the first transition state in the aqueous cleavage of the Ge-Ge bond of Ge(OH)F2-GeH3 (a cluster model of germanium) by OH⁻, 3 further explicit waters, etchant at 1 mol/L, associative path; at this point: Ge-O forms and 2 H transfers by B3LYP-D4/C-PCM => Ge-Ge distance (bond to the leaving group) 2.433 Å, magnitude of the imaginary frequency 78 cm-1, Ge-O distance (forming bond) 2.388 Å, angle between the forming bond and the bond to the leaving group 81 degrees
initially bare rutile-phase GeO$_{2}$(110) with O replaced by Cl (2 Cl per O) at an areal density of 5.6 O nm⁻², 1.07 nm² cell by r²SCAN+rVV10 (remark: a rebuilt layer, which a real surface needn't reach; sensitive to the slab's thickness) => number of broken back bonds in the cell 23
m-HfO$_{2}$, La-Cu pair ($\mathrm{La_{Hf}}$–$\mathrm{Cu_{i}}$), net spin 0 μB at charge +2 and 1 μB at charge +1, in a metastable form at charge +1 by HISS (remark: this method missed its lab check) => transition level above valence band (+2/+1) 1.27 eV, transition level below conduction band (+2/+1) 5.31 eV
the gas-phase protolysis WCl5I + HI → WCl4I2 + HCl by CCSD(T)//ωB97X-D3(BJ) (remark: the same calculation in ωB97M-V missed its lab check on transition metals' reaction enthalpies) => reaction enthalpy at 298 K -1.2 kJ/mol
zincblende ZnS(110) surface with one H$_{2}$S adsorbed per surface Zn atom and 1/3 of the molecules dissociated to SH + H, band of the rock of SH2 bonded to Zn (mixed with the wag of SH2 bonded to Zn; the higher in wavenumber of 2 such; one mode per cell) at the reacting site after the step S-H* + HfCl4 → S-HfCl3* + HCl, 1.2 nm² cell by DFT-PBEsol (remark: not checked against measurements; the product may have lower forms) => infrared intensity (per cell, field normal to the surface) 0.2 km/mol
SiC (space group P6$_{3}$mc), P_Si at the C-core 90° Shockley partial in the basal plane, 4H polytype, Burgers vector 1/3⟨1-100⟩, line along ⟨11-20⟩, glide plane (0001), core structure: glide set, with the single-period reconstruction, one defect per 12.3 Å of line by dielectric-dependent r²SCAN hybrid on r²SCAN geometries (remark: the same calculation in r2SCAN missed its lab check in Si; the clean core has a lower form, which was corrected for) => binding energy to the dislocation (positive if they attract, charge +1) 0.31 eV
amorphous InGaZnO4 (cooled at 270 K/ps), In atom (bonded to 5 O; 2.80 Å from the defect) at an O vacancy with one H 3.6 Å away (charge -1; as H on metal; the missing O was bonded to 2 In and 1 Ga; the metals nearest to the vacant site are Zn at 1.5 Å, In at 1.9 Å, Zn at 2.1 Å, Zn at 2.6 Å and Ga at 3.0 Å) by DFT (r2SCAN) (remark: such values missed their lab check, which had only other elements; a learned potential made the glass; metals trap two of the electrons, and in HSE06 such forms are almost never as stable as charge +1; includes a lasting rearrangement of the glass) => quadrupole coupling C_Q of ¹¹⁵In 186 MHz, field-gradient asymmetry η 0.31
In-Ga-Zn oxide (amorphous, 2:1:3 metal atomic ratio), O atom (bonded to 1 In and 2 Zn; to 1 In and 3 Zn without the defect; 3.48 Å from the defect) at an O vacancy (charge +2; the missing O was bonded to 1 In, 1 Ga and 2 Zn; nearest metals Zn at 2.1 Å, Zn at 2.3 Å, In at 2.4 Å, Ga at 2.4 Å and Zn at 3.3 Å) by DFT (r2SCAN) (remark: not checked against measurements; a learned potential made the glass; without the cell's charged background, about 0.2 eV higher per unit of positive charge; with the core hole its sign may differ) => initial-state O 1s binding-energy shift (relative to its element's mean in the defect-free film) -0.60 eV, initial-state O 1s binding-energy shift (relative to the same atom without the defect) -0.15 eV
the gas-phase dissociative ionization e⁻ + MgCp(vinyl) → MgCp + C2H3⁺ + 2 e⁻ by r²SCAN-D4//ωB97X-D3(BJ) (remark: not checked against measurements) => thermochemical threshold energy at 0 K 11.55 eV
In-Ga-Zn oxide (amorphous, 3:1:1 metal atomic ratio), O atom (bonded to 2 In and 1 Ga at 1.83 to 2.26 Å), defect-free, quenched sample 6 by LAK on r²SCAN geometries (remark: such values missed their lab check; a learned potential made the glass; the sign means little, as η is near 1) => quadrupole coupling C_Q of ¹⁷O 4.29 MHz
(0001)-oriented β-Si$_{3}$N$_{4}$ with 6.0 NH$_{2}$ and 6.0 NH surface species per nm², band of the N-H stretch of weakly hydrogen-bonded NH bonded to two Si (one mode per cell) at the reacting site before the step N-HfCl3* + N2H4 → N-HfCl2(NHNH2)* + HCl (earlier: HfCl4 binds at N-H and loses Cl as HCl), 1.5 nm² cell by r²SCAN+rVV10 (remark: such values missed their lab check in r2SCAN+rVV10; rough for a hydrogen-bonded group) => anharmonic wavenumber (Morse estimate) 3192 cm-1
In-Ga-Zn oxide (amorphous, 1:3:6 metal atomic ratio), Ga atom (with a share of the trapped electrons; neighbours O at 1.89, 1.93 and 1.95 Å; nearest metal Zn at 2.55 Å; 2.29 Å from the defect) at interstitial H (charge -1; as a hydroxyl; nearest metals Ga at 2.3 Å, Zn at 2.3 Å, Zn at 2.6 Å, Zn at 2.7 Å and Zn at 2.8 Å) by LAK on r²SCAN geometries (remark: such values missed their lab check; a learned potential made the glass; metals trap two of the electrons, and in HSE06 such forms are almost never as stable as charge +1; the sign means little, as η is near 1) => quadrupole coupling C_Q of ⁷¹Ga -21.4 MHz, field-gradient asymmetry η 0.87